Computed values

Formula & Space group & System & Functional & Remark & Total spin magnetic moment of the cell [μ_B] & Maximum local spin moment [μ_B] \\
\hline
trigonal In$_{2}$SeS & P3m1 & substitutional Cd impurity at the In site (Cd$_\text{In}$) (site 3 of 4), 1-in-16 replacement & PBE+D3(BJ) & doubtful: the moment doesn't fit the electron count, so bands are partly filled on this k-mesh & 0.555 & 0.030 \\
WMoS3Se & R3m & neutral W-on-Se antisite, 24-atom cell & rev-vdW-DF2 & - & 2.002 & 1.195 \\
orthorhombic CuBiSCl$_{2}$ & Cmcm & substitutional Zr impurity at the Bi site (Zr$_\text{Bi}$), doped with 25% zirconium & PBE+D3(BJ) & - & 0.922 & 0.524 \\
marcasite FeS$_{2}$ & - & neutral Fe-on-S antisite (Fe$_\text{S}$), +2% biaxial strain in the (001) plane, 24-atom supercell & LAK & - & 4 & 3.022 \\